Simulation summary

LDA on r2SCAN+rVV10 geometries gives a freestanding (110)-oriented rutile TiO2 (P42/mnm) film 6 cation layers thick (2×1 cell, bare, doped with 2 In for Ti and 1 O vacancy per 38 Å² cell, dopants in the second cation layer) (remark: not checked against measurements) a solution energy (taking up bixbyite In2O3 and giving off rutile TiO2) of 1.126 eV per In and a change on doping in the vacuum-level step (face near the dopants minus far face) of -0.26 eV.